{"formula": "H-covered Si0.5Ge0.5(100) surface (2×1, 1 H on each dimer atom)", "case": "etch step (*Ge)(*Si)(*SiH)GeF + HF(g) + H2O(g) → (*Ge)(*Si)GeF2 + *SiH2 + H2O(g) (HF breaking the Ge-Si dimer bond, with H2O as the proton's relay), at the Ge that starts bonded to F at 1.77, Si at 2.40, Si at 2.46 and Ge at 2.44 Å, whose 2.46 Å bond breaks, 1.22 nm² cell", "xc": "r2SCAN+rVV10", "remark": "one random arrangement of the alloy", "length of the newly formed Ge–F bond in the product [Å]": 1.75, "length of the newly formed Si–H bond in the product [Å]": 1.48}